DFT results

α-cristobalite SiO2(101) with 4.9 single silanols per nm², C atom (in a molecule with no bond to the surface; bonded to 4 C) of intact adsorbed tBuCOOH, coverage 0.61 per nm² by PBEsol ΔSCF on r2SCAN+rVV10 geometries (remark: not checked against measurements) -> core-level C 1s binding-energy shift (relative to C bonded to 4 C in gaseous tBuCOOH) -0.11 eV
gas-phase reaction WF6 + H2 → WHF5 + HF by PBE0-D3(BJ) -> magnitude of the transition state's imaginary frequency 824 cm-1, H-H distance in the transition state (breaking bond) 1.004 Å, W-F distance in the transition state (breaking bond) 2.140 Å, F-H distance in the transition state (forming bond) 1.150 Å, W-H distance in the transition state (forming bond) 1.871 Å
AlP in F-43m, extrinsic stacking fault on (111), repeated every 51 Å by HSE06 on r2SCAN geometries (remark: a shift away from the gap comes only from the repetition) -> calculated band gap narrowing -0.012 eV, valence band edge relative to the perfect crystal's 0.023 eV, conduction band edge relative to the perfect crystal's 0.036 eV
reaction GeO2(g) → GeO(g) + O(g) by CCSD(T)//ωB97X-D3(BJ) (remark: not checked against measurements) -> bond dissociation energy at 0 K 2.97 eV